Computed values

| Crystal | Space group | Theory | Result |
|---|---|---|---|
| CaScAg6 | #12 | r2SCAN | calcium electric field gradient (V_zz) 0.99 ×10²¹ V/m²; η_Q(Ca) 0.72; Ca quadrupolar coupling constant C_Q (absolute value) 0.977 MHz; highest-frequency Ca NQR line 0.198 MHz; scandium electric field gradient (V_zz) 1.28 ×10²¹ V/m²; η_Q(Sc) 0.06 |
| Cu3SiSe4 | #121 | r2SCAN | silicon electric field gradient (V_zz) 0.00 ×10²¹ V/m²; selenium electric field gradient (V_zz) 23.5 ×10²¹ V/m²; η_Q(Se) 0.02 |
| SmRu3B2 | #191 | r2SCAN | ruthenium electric field gradient (V_zz) -6.58 ×10²¹ V/m²; η_Q(Ru) 0.89; Ru quadrupolar coupling constant C_Q (absolute value) 73.2 MHz; highest-frequency Ru NQR line 19.7 MHz; boron electric field gradient (V_zz) -0.15 ×10²¹ V/m²; η_Q(B) 0.00 |
| CuIn3Se5 | #1 | r2SCAN+rVV10 | copper electric field gradient (V_zz) 2.96 ×10²¹ V/m²; η_Q(Cu) 0.33; Cu quadrupolar coupling constant C_Q (absolute value) 15.7 MHz; highest-frequency Cu NQR line 8.01 MHz |
| LaAg2Zn2 | #139 | r2SCAN | lanthanum electric field gradient (V_zz) 4.83 ×10²¹ V/m²; η_Q(La) 0.00; La quadrupolar coupling constant C_Q (absolute value) 24.0 MHz; highest-frequency La NQR line 5.15 MHz; silver electric field gradient (V_zz) -2.25 ×10²¹ V/m²; η_Q(Ag) 0.00 |
| Nb2PtTe6 | #12 | r2SCAN+rVV10 | niobium electric field gradient (V_zz) 3.80 ×10²¹ V/m²; η_Q(Nb) 0.25; Nb quadrupolar coupling constant C_Q (absolute value) 29.4 MHz; highest-frequency Nb NQR line 4.88 MHz |
| Ti7VN8 | Fm-3m | r2SCAN | vanadium electric field gradient (V_zz) 0.00 ×10²¹ V/m² |
| Tl2SrThCl8 | #47 | r2SCAN+rVV10 | thorium electric field gradient (V_zz) -16.9 ×10²¹ V/m²; η_Q(Th) 0.65; Th quadrupolar coupling constant C_Q (absolute value) 1268 MHz; highest-frequency Th NQR line 356 MHz |
| BaSnSi3O9 | #188 | r2SCAN | barium electric field gradient (V_zz) 15.7 ×10²¹ V/m²; η_Q(Ba) 0.00; Ba quadrupolar coupling constant C_Q (absolute value) 89.5 MHz; highest-frequency Ba NQR line 44.8 MHz; tin electric field gradient (V_zz) -0.79 ×10²¹ V/m²; η_Q(Sn) 0.00 |
| C12H28Cd3N30O2 | C2 | r2SCAN+rVV10 | oxygen electric field gradient (V_zz) -13.0 ×10²¹ V/m²; η_Q(O) 0.66; O quadrupolar coupling constant C_Q (absolute value) 8.06 MHz; highest-frequency O NQR line 2.26 MHz |
| HfNb2Mn | Immm | r2SCAN | hafnium electric field gradient (V_zz) -7.51 ×10²¹ V/m²; η_Q(Hf) 0.90; Hf quadrupolar coupling constant C_Q (absolute value) 612 MHz; highest-frequency Hf NQR line 120 MHz; niobium electric field gradient (V_zz) 3.35 ×10²¹ V/m²; η_Q(Nb) 0.68 |
| Bi2OSe2 | #72 | r2SCAN | bismuth electric field gradient (V_zz) -34.7 ×10²¹ V/m²; η_Q(Bi) 0.15; Bi quadrupolar coupling constant C_Q (absolute value) 354 MHz; highest-frequency Bi NQR line 58.9 MHz; oxygen electric field gradient (V_zz) -2.50 ×10²¹ V/m²; η_Q(O) 0.13 |